formula, system, method, remark, thermochemical reaction threshold ΔE(0 K) [eV]
dissociative ionization of gas-phase IrO2Br by electron impact to give IrO2⁺ + Br + 2e⁻, -, CCSD(T)//ωB97X-D3(BJ), not checked against measurements; some of this molecule's thresholds have a large triples correction, 13.33
process TaO2Br(g) + e⁻ → TaOBr(g) + O⁺(g) + 2e⁻, -, PBE0-D3(BJ)//ωB97X-D3(BJ), not checked against measurements; a ground state's spin is unsure, 20.61
polar dissociation of an isolated GeH(SiH3) molecule to GeH⁺ and SiH3⁻ by electron impact, -, r²SCAN-D4//ωB97X-D3(BJ), not checked against measurements, 9.04
reaction HfCl2(NH3)(g) + e⁻ → HfCl2⁺(g) + NH3(g) + 2e⁻, -, PBE0-D3(BJ)//ωB97X-D3(BJ), not checked against measurements, 8.28
the gas-phase dissociative electron attachment e⁻ + HfCl3(NEt2) → HfCl3⁻ + NEt2, -, ωB97M-V//ωB97X-D3(BJ), not checked against measurements, 2.88
Cl⁻ + CrO2⁺ ion-pair channel of gas-phase CrO2Cl under electron impact, -, ωB97M-V//ωB97X-D3(BJ), not checked against measurements; the double hybrid and the other functionals disagree, 9.75
gas-phase dissociative ionization e⁻ + MgEt(OH) → MgEt⁺ + OH + 2 e⁻, -, r²SCAN-D4//ωB97X-D3(BJ), not checked against measurements, 11.04
the gas-phase dissociative ionization e⁻ + HfF(OH)3 → Hf(OH)3 + F⁺ + 2 e⁻, -, r²SCAN-D4//ωB97X-D3(BJ), not checked against measurements, 24.41
the gas-phase dissociative ionization e⁻ + Al(C5Me5) → Al + C5Me5⁺ + 2 e⁻, -, ωB97M-V//ωB97X-D3(BJ), not checked against measurements, 10.73
the gas-phase ion-pair formation e⁻ + C2H5Cl → CH3CHCl⁺ + H⁻ + e⁻, parent molecule: chloroethane, CCSD(T)//ωB97X-D3(BJ), not checked against measurements, 11.26
Cl⁻ + GeH2Cl⁺ ion-pair channel of gas-phase GeH2Cl2 under electron impact, -, PBE0-D3(BJ)//ωB97X-D3(BJ), not checked against measurements, 8.53
dissociative ionization of gas-phase PbO2 by electron impact to give PbO⁺ + O + 2e⁻, -, B2GP-PLYP-D3(BJ)//ωB97X-D3(BJ), not checked against measurements, 10.93
gas-phase ion-pair formation e⁻ + ZnMeBr → ZnBr⁻ + CH3⁺ + e⁻, -, PBE0-D3(BJ)//ωB97X-D3(BJ), not checked against measurements, 10.89
the gas-phase dissociative ionization e⁻ + MoOFCl → MoOF⁺ + Cl + 2 e⁻, -, ωB97M-V//ωB97X-D3(BJ), not checked against measurements, 12.76
the gas-phase ion-pair formation e⁻ + SbF2 → SbF⁺ + F⁻ + e⁻, -, B2GP-PLYP-D3(BJ)//ωB97X-D3(BJ), not checked against measurements, 9.69
"gas-phase dissociative ionization e⁻ + Rh(MeCp)(C4H6) → Rh(MeCp) + 1,3-C4H6⁺ + 2 e⁻", ligand: butadiene, PBE0-D3(BJ)//ωB97X-D3(BJ), not checked against measurements, 12.03
gas-phase dissociative electron attachment e⁻ + Ti(iPr)Cl3 → TiCl3⁻ + iPr, -, ωB97M-V//ωB97X-D3(BJ), not checked against measurements, -0.30
gas-phase dissociative electron attachment e⁻ + Si(NMe2)3(OEt) → Si(NMe2)2(OEt)⁻ + NMe2, -, r²SCAN-D4//ωB97X-D3(BJ), not checked against measurements, 2.89
the gas-phase dissociative electron attachment e⁻ + TiCl3(NEt2) → TiCl2(NEt2) + Cl⁻, -, r²SCAN-D4//ωB97X-D3(BJ), not checked against measurements, 0.85
gas-phase dissociative electron attachment e⁻ + HfCpF → HfF⁻ + Cp, -, B2GP-PLYP-D3(BJ)//ωB97X-D3(BJ), not checked against measurements, 4.36
gas-phase negative ion formation via e⁻ + PdOF → PdO⁻ + F, -, CCSD(T)//ωB97X-D3(BJ), not checked against measurements, 2.08
dissociative ionization of gas-phase IrCl(CO) by electron impact to give Ir(CO)⁺ + Cl + 2e⁻, -, ωB97M-V//ωB97X-D3(BJ), not checked against measurements, 11.91
gas-phase dissociative attachment (e + Y(SH)2 → SH⁻ + Y(SH)), -, B2GP-PLYP-D3(BJ)//ωB97X-D3(BJ), not checked against measurements, 1.46
the gas-phase dissociative electron attachment e⁻ + LaCl2Br → LaCl2 + Br⁻, -, CCSD(T)//ωB97X-D3(BJ), not checked against measurements, 1.38